We ran HSE06@PBE on ordered Sn0.5Ge0.5N (Ima2) and found that its calculated band gap is 1.3 eV. When the point defect N_O (site 3 of 4) in ordered Zr0.25Hf0.75O2 (P2/m) (site fraction 1/16) is calculated with r2SCAN, the lattice constant a is 4.863 Å, the lattice constant b is 3.235 Å, the lattice constant c is 9.727 Å, the mean distance from the doped site to its 3 nearest neighbours is 2.162 Å and the change in volume per atom is 0.886 %. When the SnGe2Te3(010) surface (Cm) (film thickness 8.5 Å) is calculated with PBE, the ionization potential is 4.5 eV. We ran r²SCAN+rVV10 on the (10-10) surface of hcp Sc (P63/mmc) (11.5 Å film) (remark: doubtful: it includes the strain energy of another functional's geometry) and found that its surface energy is 1.4 J/m2. We ran PET-OMAD-S (machine-learned potential) on SnGe2SSe2 (P3m1) and found that its shear modulus (Hill average) is 25.44 GPa, its Young's modulus (Hill average) is 64.44 GPa, its elastic constant C11 is 94.72 GPa, its elastic constant C12 is 26.69 GPa, its elastic constant C13 is 35.00 GPa and its elastic constant C33 is 48.81 GPa. When CsNiCl3 (P63/mmc) is calculated with rVV10+U, the magnetic moment is 0.4 μB/atom. We ran LDA on the point defect Ge_As (site 1 of 2) in In3NAs2 (P3m1) (doped with 12.5% germanium) and found that its lattice constant a is 3.967 Å, its lattice constant c is 10.08 Å, its mean distance from the doped site to its 4 nearest neighbours is 2.548 Å and its change in volume per atom is -0.387 %. We ran PBEsol on Sr substituting for K in KMgP (P4/nmm) (1 in 8) (remark: doubtful) and found that its net spin moment of the cell is 0.259 μB and its largest spin moment on one atom is 0.016 μB. We ran LDA on the point defect Mo_V in V2AlC MAX phase (site fraction 1/16) and found that its density of states within about 0.4 eV of the Fermi level is 0.550 states/eV per atom. When the LiGeSi(11-20) surface (R3m) (film thickness 5.8 Å) is calculated with PET-MAD-S 1.6 (machine-learned potential), the surface energy is 0.9 J/m2. When a neutral S vacancy in lautite (CuAsS) (Pnma) (24-atom cell) is calculated with r2SCAN, the mean outward shift of the defect site's first shell of neighbours is 0.264 Å and the largest shift of a host atom is 0.494 Å. We ran optB88-vdW on ordered Sn0.375Si0.125Ge0.5 (P-43m) and found that its volume is 28 Å³/atom. When the beta-Si3N4(0001) surface (film thickness 4.4 Å) is calculated with LDA (remark: doubtful: it includes the strain energy of another functional's geometry), the surface energy is 3.3 J/m2. As measured, Si3N4 (phase not stated) has a mean surface energy of 1.8 J/m² (powder, clean, not oxidised). We ran PBE+D4 on the β-cristobalite SiO2(110) surface (I-42d) (film thickness 7.1 Å) and found that its ionization potential is 8.3 eV. Experimentally, SiO2 (amorphous) has an ionisation energy of 9.4 eV. When a sheet of ordered Hf0.25Zr0.5Ti0.25Se2 (P2/m) (thickness 1 layer) is calculated with LDA, the ionization potential is 5.7 eV. We ran PBE on the Li2MgTl(110) surface (Fm-3m) (film thickness 4.7 Å) and found that its density of states within about 0.2 eV of the Fermi level is 0.486 states/eV per atom.